Simulation summary

| Crystal | Space group | System | Method | Remark | Result |
|---|---|---|---|---|---|
| monoclinic HfO2 | - | silicon atom occupying a hafnium lattice site paired with a tungsten atom occupying a hafnium lattice site, total magnetic moment 0 μB for q = +2 and 1 μB for q = +1 | HSE06 | the host also self-traps holes; such barriers missed their lab check, and real ones can be far lower | Eb,p (classical, CC diagram, q = +1 before capture) 1.55 eV; non-radiative hole-capture barrier by Marcus theory, starting from charge state +1 1.39 eV |
| Si | - | carbon on a lattice site paired with sodium at an interstitial site, total magnetic moment 0 μB for q = +1 and 1 μB for q = 0 | r²SCAN | a lower electronic state was found; one charge is never the lowest (negative U); the pair isn't bound at some charges; one vibration describes it poorly; such barriers missed their lab check, and real ones can be far lower | Eb,p (classical, CC diagram, q = 0 before capture) 0.12 eV |
| alpha-Al2O3 | R-3c | Re on Al's site, net spin 2 μB at charge +2 and 3 μB at charge +1 | HSE06 | such barriers missed their lab check, and real ones can be far lower | Eb,p (classical, CC diagram, q = +1 before capture) 0.21 eV; non-radiative hole-capture barrier by Marcus theory, starting from charge state +1 0.15 eV |
| HfZrO4 | Pc | magnesium atom occupying a hafnium lattice site paired with hydrogen at an interstitial site, spin magnetic moments of 1 and 0 μB in charge states 0 and -1, respectively, metastable in charge state 0 | HISS | one charge is never the lowest (negative U); the carrier changes its orbital on the way; the host also self-traps holes; from an extrapolated curve; such barriers missed their lab check, and real ones can be far lower | Eb,p (classical, CC diagram, q = -1 before capture) 0.04 eV |
| wurtzite AlN | P63mc | P on Al's site, net spin 0 μB at charge +2 and 1 μB at charge +1 | DD-r2SCAN | one charge is never the lowest (negative U); from an extrapolated curve; such barriers missed their lab check, and real ones can be far lower | classical electron trapping barrier from configuration-coordinate potential energy curves, defect charge +2 before capture 0.00 eV; nonradiative electron capture barrier in the Marcus approximation, charge state +2 before capture 0.02 eV; non-radiative hole-capture barrier by Marcus theory, starting from charge state +1 1.70 eV |
| tetragonal SrTiO3 | - | ruthenium atom occupying a titanium lattice site, total magnetic moment 2 μB for q = +2 and 3 μB for q = +1 | r²SCAN | depends on the cell's size; may include a distortion of the host itself; such barriers missed their lab check, and real ones can be far lower | classical electron trapping barrier from configuration-coordinate potential energy curves, defect charge +2 before capture 0.73 eV |
| InP | - | silver atom occupying an indium lattice site, total magnetic moment 2 μB for q = 0 and 1 μB for q = -1 | r²SCAN | from an extrapolated curve; such barriers missed their lab check, and real ones can be far lower | classical electron trapping barrier from configuration-coordinate potential energy curves, defect charge 0 before capture 1.42 eV; Eb,p (classical, CC diagram, q = -1 before capture) 0.13 eV |
| 4H-SiC | - | magnesium atom occupying a silicon lattice site paired with a silicon-on-carbon antisite defect, on the quasi-cubic site of C and the quasi-cubic site of Si, net spin 1 μB at charge +3 and 2 μB at charge +2 | r²SCAN | it has rearranged away from the named sites; one charge is never the lowest (negative U); one vibration describes it poorly; from an extrapolated curve; such barriers missed their lab check, and real ones can be far lower | Eb,p (classical, CC diagram, q = +2 before capture) 0.23 eV |
| low quartz (SiO2) | - | technetium atom occupying a silicon lattice site, total magnetic moment 4 μB for q = -1 and 3 μB for q = -2 | HISS | such barriers missed their lab check, and real ones can be far lower | classical electron trapping barrier from configuration-coordinate potential energy curves, defect charge -1 before capture 0.00 eV; nonradiative electron capture barrier in the Marcus approximation, charge state -1 before capture 0.00 eV |
| hexagonal La2O3 | P-3m1 | C on O's site, net spin 1 μB at charge +1 and 2 μB at charge 0, in a metastable form at charge +1 | HISS | one charge is never the lowest (negative U); a lower electronic state was found; the host also self-traps holes; such barriers missed their lab check, and real ones can be far lower | Eb,p (classical, CC diagram, q = 0 before capture) 0.74 eV; non-radiative hole-capture barrier by Marcus theory, starting from charge state 0 0.66 eV |
| rutile TiO2 | P42/mnm | Tc on Ti's site, net spin 2 μB at charge -1 and 3 μB at charge -2 | HISS | a lower electronic state was found; depends on the cell's size; from an extrapolated curve; such barriers missed their lab check, and real ones can be far lower | classical electron trapping barrier from configuration-coordinate potential energy curves, defect charge -1 before capture 0.02 eV; nonradiative electron capture barrier in the Marcus approximation, charge state -1 before capture 0.02 eV |
| c-In2O3 | - | gold atom occupying an indium lattice site, In site, CN = 6 (O), d_avg = 2.18 Å, M = 1 μB (q = +1), 0 μB (q = 0), metastable at q = 0 | r²SCAN | one charge is never the lowest (negative U); the host also self-traps holes; from an extrapolated curve; such barriers missed their lab check, and real ones can be far lower | Eb,p (classical, CC diagram, q = 0 before capture) 0.01 eV |